DFT results

## In3AlGaP5 (indium aluminum gallium phosphide) [No. 8]
revPBE results
remark: doubtful: it includes the strain energy of another functional's geometry
E_mix (ref. In3Al2P5 and In3Ga2P5, both Imm2): 0.459 meV/atom